Computed values

At the MACE-MPA-0+D3(BJ) (machine-learned potential) level, ordered Cd0.5Zn0.5O(010) (Pmc21) (film 18.2 angstroms in thickness) shows a surface energy per unit area of 1.01 J/m2. At the PBE level, NaYF4(11-20) (R-3m) (film 5.9 angstroms in thickness) shows a mean NN distance of 2.201 angstrom, a geometric slab thickness excluding atomic radii of 5.301 angstrom and a smallest interatomic separation of 2.100 angstrom. According to PBE, Ga2ScN3 (Cm) has a density ρ of 4.935 g/cm3, a mean NN distance of 1.988 angstrom, an a of 12.08 angstrom, a b of 3.322 angstrom, a lattice parameter c of 7.833 angstrom and a ∠(a, c) of the conventional cell of 104.1 deg. At the PBE+D3(BJ) level, a sheet of α-MgCl2 (R-3m) (4 layers) shows a cleavage energy of 0.20 J/m2. At the PET-OMAD-S (machine-learned potential) level, ordered Ge0.25Si0.75 (Pmc21) shows an enthalpy of formation of 0.01 eV/atom. At the r²SCAN+rVV10 level, a 2D sheet of As3Sb3Se4Te5 (remark: doubtful) shows an ionization potential (IP) of 4.81 eV. According to PBE, substitutional Sc on the Lu site in LuTaO4 (P2/c) (1/4 substitution) has a substitution energy of 0.69 eV. At the r2SCAN level, a neutral C monovacancy in Ta2W2CN3 (Cmm2) (32-atom host supercell) shows a DOS within ~0.4 eV of EF of 0.289 states/eV per atom. At the PBEsol level, a 2D sheet of W2MoS6 shows an ionization potential (IP) of 5.82 eV. At the PBEsol level, ordered Ti0.5Zr0.5O2 (I-4m2) shows an average volume per atom of 12.7 Å³ per atom. At the LDA level, a 2D sheet of rhombohedral BiI3 (R-3) (number of layers: 1) shows an electron affinity χ of 4.23 eV. According to PBE+D3, Ag2InGaSe4(100) (I-4) (film 9.0 angstroms in thickness) has an ionization potential (IP) of 5.47 eV.